Ga$_3$Ru (space group P4$_2$/mnm, #136), (001) facet, terminated by half a plane of Ga, with Ga beneath
functional: r²SCAN
work function Φ: 4.41 eV